First-principles data

Within HISS + transition-state theory with r²SCAN prefactors, interstitial hydrogen in amorphous InGaZnO$_{4}$ quenched at 270 K/ps (168-atom sample no. 2) (remark: a learned potential made the glass; the activation energy is too high, to judge by measurements) is found to have a log10 of the defect diffusivity in cm²/s, charge +1, 100 °C of -19.5, a log10 of the defect diffusivity in cm²/s, charge +1, 200 °C of -15.8, a log10 of the defect diffusivity in cm²/s, charge +1, 300 °C of -13.4 and a log10 of the defect diffusivity in cm²/s, charge +1, 400 °C of -11.7.